2H-MoSe2 (P63/mmc) with Ti on 4.17% of the Mo sites (6.7×10²⁰ cm⁻³), bulk layered crystal, periodic array of neutral dopants, at the undoped r2SCAN+rVV10 lattice, no spin-orbit coupling by r2SCAN on r2SCAN+rVV10 geometries (remark: not checked against measurements) => calculated host bandgap before doping 0.998 eV
reaction IrCp(CO)2* + O* → Ir(cyclo[CCHCHCHCH])(CO)2* + OH* on Ir(111) precovered with 5.0 O per nm², in-plane cell area 1.61 nm² by RPBE//rev-vdW-DF2 (remark: an adsorbate's ring lies on the surface, and has nearly left its metal) => activation barrier from reactants adsorbed at infinite separation 0.94 eV
CuAu-I ordered InGaAs2, defect pair of substitutional Zn on the Ga site and substitutional Te on the As site, ordered alloy, lowest-energy configuration for each charge state by HSE (remark: not checked against measurements) => relaxation volume ΔV_rel of the 0 charge state 12.3 Å³, dE_f/dε for biaxial strain in the (001) plane, tension positive, q = 0 -59 meV/%, formation energy change per unit tensile strain under uniaxial stress along [100] (tetragonal axes), lowest value over orientations, q = 0 -35 meV/%, upper limit over orientations of the formation energy vs. tensile strain slope, [100] uniaxial stress in the tetragonal setting, charge 0 -23 meV/%
bare anatase TiO2(101), surface Ti atom (bonded to 5 O, and to Cl of the adsorbate; 0.8 Å below the adsorbate-free surface's top heavy atom; one of 2 alike) beside intact adsorbed SiHCl3, coverage 0.86 per nm² by HSE06 ΔSCF on r2SCAN+rVV10 geometries (remark: its lab check passed, but had no case like this; at best metastable, as a reacted form is lower; less sure for a transition metal in a compound) => ΔE_B(Ti 2p3/2) relative to the substrate line -0.17 eV
decomposition of Si3H8* to SiH3SiHSiH3* + H* over silicon-terminated NbSi2(10-12) with preadsorbed fluorine (16.3 atoms/nm²), in-plane cell area 1.53 nm² by RPBE//rev-vdW-DF2 (remark: the layer has a lower arrangement that the search missed; the surface itself rearranges; counts from the reactant's rearranged layer; may include a further rebuilding of the surface) => TS energy vs. gas-phase reactant 1.82 eV
the reaction SiH3CH3* → SiH2CH3* + H* on Si-terminated tetragonal MoSi2(112) precovered with 4.0 PF3 per nm², 1.24 nm² cell by harmonic transition-state theory on r2SCAN+rVV10//rev-vdW-DF2 (remark: the same calculation in rev-vdW-DF2 missed its lab check on clean surfaces' barriers; the layer has a lower arrangement that the search missed; the surface itself rearranges; counts from the reactant's rearranged layer; the top may be too high, as its layer is in a higher form than the reactant's; the search may have missed a lower arrangement of the layer; only an estimate, as no saddle converged) => log10(s_r) at 300 °C, with s_r the reactive sticking coefficient without blocking by the layer -6.1
thermal ALD cycle WO2Cl2 / purge / (CH3)2NNH2 / purge for W on W(110), doses: 10 Pa for 2 s then 100 Pa for 10 s, with 5 s purges by a mean-field microkinetic model on optB88-vdW//rev-vdW-DF2 (worse than guessing on published processes) (remark: this model missed its lab check; saturation is unsure, as dense layers rebuild the surface; no growth of W; that may be false, as this functional puts deposition too far uphill) => net W GPC at 200 °C 0.00 atoms/nm², net W GPC at 300 °C 0.00 atoms/nm², net W GPC at 400 °C 0.00 atoms/nm²
In4AsP3 (space group P-43m, cubic), Ni interstitial, alloy with ordered site occupancies by HSE (remark: a lower state may be missing; less sure for a partly filled d or f shell; this method missed its lab check) => E(+1/0) - E_VBM 1.00 eV, E_CBM - E(+1/0) 0.15 eV
As dangling bond (backed by one As, one Ga and one In) with added NH2 near the interface of Al2O3 on As-terminated In0.5Ga0.5As(001), 0.9 Å beneath the top (001) surface of In0.5Ga0.5As, As-terminated, in contact with Al2O3, interface 1 by r²SCAN (remark: one site in one model; the passivant also bonds to other atoms; its depth differs with its charge; this method missed its lab check) => equilibrium N-H bond length, charge state 0 1.022 angstrom, harmonic ν(N-H) at charge state 0 3404 cm-1, fundamental N-H stretch frequency (anharmonic), charge state 0 3238 cm-1, N-D stretch frequency in the harmonic approximation, charge state 0 2487 cm-1, anharmonic N-D stretch wavenumber at charge state 0 2399 cm-1
gaseous InMe3(NCMe), name: (acetonitrile)trimethylindium by binary-encounter-Bethe (BEB) theory on G0W0 levels//ωB97X-D3(BJ) (remark: not checked against measurements) => total electron-impact ionization cross section Q_ion(10 eV) 0.630 Å², total electron-impact ionization cross section Q_ion(12 eV) 1.46 Å², total electron-impact ionization cross section Q_ion(15 eV) 3.89 Å², total electron-impact ionization cross section Q_ion(20 eV) 8.56 Å², total electron-impact ionization cross section Q_ion(30 eV) 15.4 Å², total electron-impact ionization cross section Q_ion(50 eV) 20.9 Å²
the gas-phase ligand exchange MoF5 + SiCl4 → MoClF4 + SiCl3F by transition-state theory with Eckart tunneling on r2SCAN-D4//ωB97X-D3(BJ) (remark: not checked against measurements) => log₁₀[k_∞(100 °C)/(cm³ molec⁻¹ s⁻¹)] -19.4, log₁₀[k_∞(200 °C)/(cm³ molec⁻¹ s⁻¹)] -18.5, log₁₀[k_∞(300 °C)/(cm³ molec⁻¹ s⁻¹)] -17.9, log₁₀[k_∞(400 °C)/(cm³ molec⁻¹ s⁻¹)] -17.4
amorphous ZrO2 on amorphous SiO2, O atom (bonded to 2 Si at 1.71 to 1.76 Å and 1 Zr at 2.17 Å; 1.5 Å from the defect's centre; 0.7 Å into the amorphous SiO2 from the interface) at an O vacancy (charge +2; 0.3 Å into the amorphous ZrO2 from the interface) in a stack by r2SCAN ΔSCF on HSE06 geometries (remark: atoms' shifts narrowly missed their lab check; one small model of the interface; includes a wider rearrangement of the stack; atoms move off their sites) => O 1s BE shift vs. the same atom without the defect 3.34 eV